At the DFT-r2SCAN level, platinum at the hafnium position (PtHf) in HfZrO4 (hafnium zirconium oxide) in P21 (an ordered alloy) shows a Bader charge on Pt for defect charge state q = +2 of 1.92 e, a Bader charge on Pt for defect charge state q = 0 of 1.62 e, a Bader charge on Pt for defect charge state q = -1 of 1.31 e, a Bader charge on Pt for defect charge state q = -2 of 0.89 e and a Bader charge on Pt for defect charge state q = -4 of 0.05 e.